Computed values

crystal, space group, system, method, n(0) (IPA), static birefringence Δn (IPA)
Mg3Ba2GeSb2, P63/mmc, "gap: HSE06, wavelength: 589, thickness: 50", "r2SCAN with independent particles and HSE06's gap, at long wavelengths", 3.41, 0.139
PtTl2Br4, I4/mmm, "gap: HSE06, wavelength: 589, thickness: 500", "r2SCAN with independent particles and HSE06's gap, at long wavelengths", 2.09, 0.151
CsInTe2, I4/mcm, "gap: HSE06, wavelength: 589, thickness: 500", "r2SCAN+rVV10 with independent particles and HSE06's gap, at long wavelengths", 2.50, 0.244